An O interstitial (O_{i}) in B-type Sc2O3 (at the allowed chemical potentials that minimize its formation energy) was studied in r2SCAN with HSE06 band edges, where its formation energy for E_F in the middle of the band gap equals 2.00 eV.